Calculated properties

* CaNbO3 (P-1, triclinic): r2SCAN modulus of rigidity (G) 61 GPa, elastic modulus (E) 159 GPa
* CaAu5Al(101) (I-4m2, tetragonal): r2SCAN specific surface energy 0.99 J/m2
* orthorhombic perovskite cadmium hafnate(010): r2SCAN specific surface energy 1.33 J/m2
* CuAlBr4 (Pnma): r²SCAN+rVV10 bulk modulus B 15 GPa
* Sr2Ga2Ge2O (P63/mmc), (10-13) surface: r²SCAN+rVV10 (remark: may be polar) specific surface energy 1.21 J/m2
* Na3La4AgTe8 (R-3m, rhombohedral), NM calculation: r²SCAN+rVV10 formation energy from the elements -1.50 eV atom⁻¹
* LiBiZn7Sn3O16 (P2, monoclinic): HSE06 calculated band gap 2.50 eV
* ThMo6Se6S2 (R-3), neutral Se vacancy, Se-rich: r²SCAN+rVV10 formation energy E_f 3.80 eV
* ZnH(OH) (P3m1): r2SCAN formation energy from the elements -0.73 eV atom⁻¹
* HfTiRu2(110) (Fm-3m, cubic): RPBE energy of adsorption of CO (GGA-RPBE) -2.03 eV
* Zr4NiGe (I422), (310) surface, no spin: PBEsol specific surface energy 2.04 J/m2
* TiRe24Ga4 (I-43m): r2SCAN density ρ 18.22 g cm⁻³, energy above the lowest-energy combination of other phases 52 meV atom⁻¹, cohesive energy of the solid 6.83 eV atom⁻¹, total DOS at the Fermi energy 0.59 per eV per atom